Computed values

At the PBEsol level, Cd6 Se5 Te1 (#146) (+1% [0001] uniaxial strain) shows a lattice constant a of 7.514 Å, a lattice constant c of 21.56 Å, a density of 5.656 g/cm³, a mean distance to the nearest neighbour of 2.654 Å, a shortest distance from Te to its first shell of neighbours of 2.785 Å and a longest distance from Te to its first shell of neighbours of 2.791 Å.
At the LAK level, SiC (P63/mmc) (remark: doubtful: it includes the strain energy of another functional's geometry) shows an energy relative to the P3m1 structure of 912.7 meV/atom.